formula; space group; case; theory; remark; result
ordered Nb0.25Ta0.75; P42/mmc, tetragonal; lattice parameters set to NbW3 values; DFT-HSE06; -; calculated bandgap 0.0 eV
In2CdGeSbAs3; Cm, monoclinic; under uniaxial strain of -1.5% in the [010] direction; DFT-r2SCAN; without LO-TO splitting; top zone-centre optical mode 250 cm^-1
Ta2NbRu6Pt3; C2/m; -; DFT-r2SCAN; -; "shortest center-to-vertex distance in the Nb coordination polyhedron 2.744 Å; distance from Nb to its farthest first-shell neighbor 2.775 Å"
Al2Cu3; I4/mmm, tetragonal; lattice parameters set to Pd3Al2 values; DFT (LDA); -; density of electronic states g(E) within roughly 0.2 eV on either side of the Fermi level 0.230 states/eV per atom
ordered In0.25Al0.25Ga0.5Sb; Amm2, orthorhombic; -; PET-OMAD-S (machine-learned potential); -; Θ_D (elastic) 235.4 K
Au2CuSi; P4/mmm; -; MACE-MPA-0 (machine-learned potential); -; ΔH_f 0.1 eV/atom
Nb2WCN2; Amm2; -; DFT-PBEsol; -; "density of electronic states g(E) within roughly 0.2 eV on either side of the Fermi level 0.184 states/eV per atom; G_H 231.4 GPa; Hill-averaged Young's modulus 568.7 GPa; ν (Hill average) 0.229; longitudinal wave speed c_L in a polycrystal 7.842 km s⁻¹; polycrystalline shear wave velocity 4.651 km s⁻¹"
V4WMn; I-4m2, tetragonal; -; DFT-r2SCAN; -; volume 14 Å³ per atom
elemental manganese; R-3m, rhombohedral; pressurized to 10 GPa; DFT-r2SCAN; -; "density of electronic states g(E) within roughly 0.2 eV on either side of the Fermi level 1.253 states/eV per atom; mean Fermi velocity ⟨v_F⟩ 3.068 10⁵ m/s"
Cu2C; Fm-3m, cubic; -; DFT-HSE06; without LO-TO splitting; top zone-centre optical mode 345 cm^-1
Pd3CoMn2Ti3Zr3; Cmm2, orthorhombic; -; DFT-r2SCAN; -; average bond length from Mn to its 4 closest atoms 2.533 Å
Ga3Sr3Ge2SbO14; P321, trigonal; -; SG4; -; calculated bandgap 3.2 eV
N4S5; P21; -; rVV10; -; bulk modulus 13 GPa
WSrS4; I41/a, tetragonal; -; PET-OMat-S (machine-learned potential); -; minimum optical phonon frequency ω_min at the Γ point (imaginary modes negative) 37.94 cm^-1
VCa3O4; P2/c, monoclinic; -; DFT-HSE06; without LO-TO splitting; top zone-centre optical mode 510 cm^-1
Ir3Mn; P4/mmm, tetragonal; +0.75% isotropic strain within the (110) plane; WC; not the ground state; "density of electronic states g(E) within roughly 0.4 eV on either side of the Fermi level 1.009 states/eV per atom; largest single-site spin moment (m_max) 2.354 μ_B"